rhombohedral GaAlIn2Cd2O8 in R3m by PBEsol (remark: doubtful: the cell and its end members may not have kept one structure) → E_mix (ref. CdInAlO4 and CdInGaO4, both R3m) 1.432 meV/atom